Within optB88-vdW, Ta4Au (Fmmm) (+0.8% biaxial strain in the (001) plane) is found to have an electronic DOS in a window of about ±0.2 eV centered on the Fermi energy of 0.948 states/eV per atom.

Within HSE, GaY$_2$ScN$_4$ (Cmmm) (same cell size and shape as ScIn$_2$GaN$_4$) is found to have a calculated E$_g$^dir of 1.393 eV and a directionally averaged hole effective mass (harmonic mean) of 0.425 m0.

Nb4Pd4Si3Ge (Pm) (-3.6% uniaxial strain along [010]) was studied in r²SCAN, where its a-axis lattice constant equals 6.595 angstrom, its b equals 3.626 angstrom, its unit-cell parameter c equals 7.618 angstrom, its ρ equals 8.698 g/cm³, its mean nearest-neighbour distance equals 2.505 angstrom and its minimum distance from Pd to its nearest neighbors equals 2.385 angstrom.

Within HSE06+BSE, C$_7$H$_5$NO$_5$ (P-1) (+1.5% (001) biaxial strain) is found to have a lowest direct exciton binding energy of 2.900 eV and a lowest optically allowed excitonic transition energy of 2.518 eV.

MnPt2Pd8 (C2/m) (no spin) was studied in GGA-PBEsol, where its a-axis lattice constant equals 13.91 angstrom, its b equals 3.838 angstrom, its unit-cell parameter c equals 6.081 angstrom, its ρ equals 13.72 g/cm³ and its mean nearest-neighbour distance equals 2.669 angstrom.

Within PET-OMat-S (machine-learned potential), ZnBeCu$_4$Ge$_2$Se$_6$Te$_2$ (Pm) (+0.8% (001) biaxial strain) is found to have a strain energy of 1.033 meV/atom and an avg. in-plane stress (+ = tension) of 0.902 GPa.

Within MVS, Ga$_6$PAs$_5$ (C2) ([100] axis strained uniaxially by +1%) is found to have a calculated E$_g$^dir of 2.170 eV.

Within rMS-RPBEl, CoGaF$_6$ (R-3) (remark: doubtful: the average over energy may be far from the value at the Fermi level itself, and can even change the other way) is found to have an electronic DOS in a window of about ±0.2 eV centered on the Fermi energy of 0.636 states/eV per atom.